compound & system & functional & remark & energy of the transition state measured from the separated neutral dangling bond, H$_2$ gas molecule and hole at the top of the Si$_{0.75}$Ge$_{0.25}$ valence band [eV] & final-state energy relative to the isolated neutral dangling bond, gas-phase H$_2$ and a hole at the Si$_{0.75}$Ge$_{0.25}$ VBM [eV] \\
\hline
Si$_{0.75}$Ge$_{0.25}$(001)/SiO$_2$ interface with Si$_{0.75}$Ge$_{0.25}$ pseudomorphically strained to Si & Si dangling bond (backed by two Si and one Ge, a centre of the Pb family) near the interface, 0.9 Å into the Si0.75Ge0.25 from interface 1, total charge +1, reaction: Si-H + H on an anion → bare Si + H2 & HSE06 & one path at one site in one model; an end point may not be fully relaxed; this method missed its lab check & 0.39 & 0.25 \\